{"formula": "amorphous InGaZnO4 of low density (5.53 g/cm³)", "case": "O atom (bonded to 1 Ga and 3 Zn; 2.73 Å from the defect) at an O vacancy holding two H (charge 0; as two H on metals; the missing O was bonded to 1 In, 1 Ga and 1 Zn; nearest metals Zn at 2.6 Å, In at 2.6 Å, Ga at 2.7 Å, Zn at 2.9 Å and Zn at 3.2 Å)", "xc": "r²SCAN", "remark": "not checked against measurements; a learned potential made the glass; with the core hole its sign may differ", "O 1s binding energy shift in the initial-state approximation, relative to the O mean in the pristine film [eV]": 0.69, "O 1s BE shift (initial state only, same atom, defective minus pristine) [eV]": 0.12}